First-principles data

C10H10F6O in P-1 by r²SCAN+rVV10 -> valence-band separation Ev1 − Ev2 0.11 eV